Crystal, Space group, Method, Result
trigonal LiHoCdP2, P3m1, "PET-OMat, harmonic, on a structure that the potential relaxed and DFT didn't", "frequency of the softest zone-centre optic mode with a machine-learning interatomic potential (negative when imaginary) 79 1/cm; maximum phonon frequency at Γ from a machine-learned interatomic potential (no NAC) 354 1/cm; lowest cell-doubling zone-boundary phonon frequency (MLIP, imaginary modes shown as negative) 48 1/cm; most negative phonon frequency (MLIP, 0 if no imaginary modes) 0 1/cm; maximum phonon frequency (machine-learning potential) 369 1/cm; MLIP-predicted mean phonon wavenumber 199 1/cm"
trigonal Ba2SnO3, P-3, "PET-MAD, harmonic, on a structure that the potential relaxed and DFT didn't", "frequency of the softest zone-centre optic mode with a machine-learning interatomic potential (negative when imaginary) -17 1/cm; maximum phonon frequency at Γ from a machine-learned interatomic potential (no NAC) 613 1/cm; lowest cell-doubling zone-boundary phonon frequency (MLIP, imaginary modes shown as negative) -50 1/cm; most negative phonon frequency (MLIP, 0 if no imaginary modes) -50 1/cm; maximum phonon frequency (machine-learning potential) 618 1/cm"
monoclinic Pr2Cd3Sb4, Pc, "a learned potential, harmonic, on a structure that the potential relaxed and DFT didn't", "frequency of the softest zone-centre optic mode with a machine-learning interatomic potential (negative when imaginary) 15 1/cm; maximum phonon frequency at Γ from a machine-learned interatomic potential (no NAC) 199 1/cm; lowest cell-doubling zone-boundary phonon frequency (MLIP, imaginary modes shown as negative) 15 1/cm; most negative phonon frequency (MLIP, 0 if no imaginary modes) 0 1/cm; maximum phonon frequency (machine-learning potential) 207 1/cm; MLIP-predicted mean phonon wavenumber 105 1/cm"
monoclinic Mo5N4, P2_1/c, "PET-MAD, harmonic, on a structure that the potential relaxed and DFT didn't", "frequency of the softest zone-centre optic mode with a machine-learning interatomic potential (negative when imaginary) 48 1/cm; maximum phonon frequency at Γ from a machine-learned interatomic potential (no NAC) 582 1/cm; lowest cell-doubling zone-boundary phonon frequency (MLIP, imaginary modes shown as negative) 25 1/cm; most negative phonon frequency (MLIP, 0 if no imaginary modes) 0 1/cm; maximum phonon frequency (machine-learning potential) 587 1/cm; MLIP-predicted mean phonon wavenumber 321 1/cm"